Calculated properties

Task: estimate the DFT (r2SCAN) result for hexagonal Hf4GaC2S [P-6m2, #187].
Answer: plasma frequency 3.38 eV, rms Fermi velocity 6.01 ×10⁵ m/s, resistivity times mean free path 26.2 ×10⁻¹⁶ Ω m², lowest plasma frequency 2.17 eV, highest plasma frequency 3.85 eV and resistivity times mean free path along best axis 20.6 ×10⁻¹⁶ Ω m²

Task: estimate the DFT (r2SCAN) result for orthorhombic Hf2ZnN [Cmcm, #63].
Answer: plasma frequency 3.48 eV, rms Fermi velocity 4.13 ×10⁵ m/s, resistivity times mean free path 18.1 ×10⁻¹⁶ Ω m², lowest plasma frequency 2.76 eV, highest plasma frequency 4.59 eV and resistivity times mean free path along best axis 10.1 ×10⁻¹⁶ Ω m²